{"compound": "Pca2_1 HfO2 (101) slab in vacuum (8 cation layers)", "system": "polar axis c, with 1 × (O²⁻ added on the positive face and O²⁻ taken off on the negative face) per 36 Å² cell", "method": "one-shot HSE06 on r²SCAN+rVV10 orbitals and geometries", "remark": "not checked against measurements; the k-mesh can miss a band edge", "electron affinity (from the bulk band edge, polarization's positive face) [eV]": 1.38, "electron affinity (from the bulk band edge, polarization's negative face) [eV]": 0.06}
{"compound": "free-standing slab model of the anatase (I41/amd) TiO2 (001) surface containing 6 cation layers", "system": "2×2 cell, with 1 × (3 O replaced by 2 N) on each face per 57 Å² cell", "method": "one-shot HSE06 on r²SCAN+rVV10 orbitals and geometries", "remark": "not checked against measurements; one-shot gaps come out too wide in this compound; the k-mesh can miss a band edge", "electron affinity (from the bulk band edge, mean of both faces) [eV]": 3.92}
{"compound": "slab model of the monoclinic ZrO2 (-111) surface (P21/c, free-standing, 5 cation layers)", "system": "with 1 HCl taken up on each face per 44 Å² cell", "method": "r²SCAN+rVV10", "remark": "not checked against measurements; sensitive to the arrangement of H; the k-mesh can miss a band edge", "electron affinity (from the bulk band edge, mean of both faces) [eV]": 3.21}
{"compound": "Pca2_1 Hf0.5Zr0.5O2 (101) slab in vacuum (8 cation layers)", "system": "polar axis c, Hf and Zr in alternate planes, with 1 × (NH2⁻ added on the positive face and H⁺ added on the negative face) per 37 Å² cell", "method": "one-shot HSE06 on r²SCAN+rVV10 orbitals and geometries", "remark": "not checked against measurements; sensitive to the arrangement of H; the k-mesh can miss a band edge", "electron affinity (from the bulk band edge, polarization's positive face) [eV]": 1.54, "electron affinity (from the bulk band edge, polarization's negative face) [eV]": 1.12}